Calculated properties

Formula  System  Theory  Remark  Result
gas-phase dissociative electron attachment e⁻ + TiCp(NH2)3 → TiCp(NH2)2 + NH2⁻  -  r²SCAN-D4//ωB97X-D3(BJ)  not checked against measurements  thermochemical threshold E_th(0 K) 2.71 eV
Ti-substituted Pca2₁ HfO2, 18.8% of cation sites  stress-free, one quasi-random Hf26Ti6O64 cell, uniform polarization reversal with the polar and spacer layers swapping roles  r²SCAN+rVV10  -  average displacement of the anions with respect to the cations 0.508 Å; effective anion charge averaged over the switching path -1.95 e
wurtzite AlN with Sc on 41.7% of the cation sites  stress-free, one quasi-random Al28Sc20N48 cell  HSE06 hybrid DFT  this method missed its lab check  computed E_g (counting any defect levels) 4.48 eV
clean RuAl(110)  surface Ru atom (bonded to 6 Al and 4 Ru, and to Br of the adsorbate; 0.1 Å above the adsorbate-free surface's top heavy atom; one of 4 alike) beside reacted Br2 (split into 2 × Br (on Ru)), coverage 1.00 per nm²  PBEsol ΔSCF on r²SCAN+rVV10 geometries  its lab check passed, but had no case like this; its calibration, in a metal, may not carry over; other products may be lower  binding energy of the Ru 3d5/2 photoemission line (zero at the Fermi level, calibrated using one measured line) 278.76 eV
wurtzite Al0.67Sc0.33N(0001) film sandwiched between Ti-terminated TiN(111) electrodes under short-circuit conditions  8 cation planes thick, ordered alloy with zigzag chains of the rarer cation, rock-salt TiN strained to fit the film, single domain, with 1/3 N added for each outermost cation at its top interface, polarized toward the top interface, at the interface that the polarization points away from  r²SCAN+rVV10  not checked against measurements; the electrode is strained by up to 5.6%  distance between the film's outermost cation plane and the first electrode plane 2.46 Å; out-of-plane buckling of the electrode's atomic layer adjacent to the film 0.08 Å; net charge of the nearer electrode half by Bader partitioning, normalised to interface area 5.89 e/nm²; average Bader charge of the film's outermost N atoms -2.18 e; maximum vertical offset Δz of the film's N from its outermost cations (positive toward the electrode) 0.86 Å
m-hafnium oxide  Cu atom occupying a Hf lattice site, net spin 1 μB at charge -2 and 0 μB at charge -3  DD-r²SCAN  the host also self-traps holes; such values missed their lab check  vertical emission energy for recombination of a valence band hole with the defect in charge state -3 3.89 eV; vertical optical transition energy for hole ionization at q = -2 6.13 eV
adsorbate-free Ru (0001) facet  C atom (bonded to 3 F and C) of intact adsorbed CF3COOH, coverage 0.99 per nm²  r²SCAN on r²SCAN+rVV10 geometries  -  initial-state Bader charge of C (no core hole) 1.83 e; Q_Bader of C (final state, incl. core-hole charge) 0.87 e; number of electrons gained by the adsorbate on core-hole formation from Bader analysis, which overestimates the charge transfer 0.56
substitutional P at a lattice site 1.7 Å below the ferromagnetic Ni(100) surface  -  rev-vdW-DF2  this method missed its lab check on pure metals  formation energy of substitutional P on the Ni site relative to PH3(g) − 3/2 H2(g) and ferromagnetic Ni(s) -1.28 eV; segregation energy relative to the equivalent site 5.2 Å below the surface (negative if this site is favored) 0.03 eV
gas-phase ligand exchange Ru(C2H5)Cp(CO)2 + AlCl3 → Ru(C2H5)Cl(CO)2 + AlCpCl2  -  PBE0-D3(BJ)//ωB97X-D3(BJ)  not checked against measurements  TS enthalpy at 298 K relative to separated reactants (singlet pathway, step 1 of 2) 35.8 kJ mol⁻¹
CH3C(O)CHCHCHCH* + O* → CH3C(O)CHCCHCH* + OH* on Ir(111)  -  harmonic transition-state theory on RPBE//rev-vdW-DF2  -  log10 of the forward rate constant in s⁻¹ at 200 °C, per site at unit coverages -1.4; log10 of the forward rate constant in s⁻¹ at 300 °C, per site at unit coverages 1.2; log10 of the forward rate constant in s⁻¹ at 400 °C, per site at unit coverages 3.0; 300 °C reverse rate constant per site at unit coverages, log10(k/s⁻¹) 0.0
iPrOH adsorbed on Si0.5Ge0.5(100)-(2×1), with one Cl on each dimer atom  coverage 0.82 per nm², intact  r²SCAN+rVV10  one random arrangement of the alloy  shortest H-bond distance r(H···Cl), adsorbate O-H donor 2.26 Å; largest adsorption-induced change in C-O bond length 0.012 Å
gas-phase electron-impact dissociative ionization AgS + e⁻ → S⁺ + Ag + 2e⁻  -  r²SCAN-D4//ωB97X-D3(BJ)  not checked against measurements  thermochemical threshold E_th(0 K) 12.81 eV